formula, space group, system, functional, remark, electron effective mass m* [mₑ]
HfSi3C4, P-43m, Imm2 order with 50% unlike pairs, LDA, -, 0.37
delafossite ScCuO2, R-3m, +4.5% biaxial strain in the (0001) plane, r²SCAN, -, 0.74
orthorhombic BaCdF8H4, #22, -, r²SCAN, -, 0.62
triclinic C46H26Br6N8O12, #2, at 1 GPa, vdW-DF2, doubtful, 5.57
monoclinic AgCuSe4Y2, #6, "biaxial ε_∥ = -1.2%, (001) plane", r²SCAN, doubtful, 0.81
monoclinic Ge2Li2Se3, #12, -, PBEsol, -, 0.35
monoclinic C8H7NO2, #4, -, vdW-DF2, doubtful, 3.98
tetragonal ordered CaSn0.5Si0.5P2, #82, -, WC, -, 0.60
monoclinic Ca2SiTe4, #11, -, r²SCAN, doubtful, 0.44
rhombohedral BiLaO6Zn2, #148, "[11-20], [1-100] shear strain component = +3.6%", r²SCAN, -, 0.49
trigonal O2SYb2, #164, at 3 GPa, HSE06, doubtful, 0.49
orthorhombic Bi3Ca8O2P, #38, -, SG4, -, 0.22
BeCd5Te6, P3m1, -1.2% biaxial strain in the (11-20) plane, PBEsol, -, 0.09
rhombohedral ordered Mg0.75Zn0.25S0.25Te0.75, #160, -, LDA, -, 0.14
trigonal ordered MgS0.25Te0.75, #156, -, GAM, -, 0.23
trigonal ordered In0.625Ga0.375Se0.875S0.125, #156, -, optB88-vdW, -, 0.14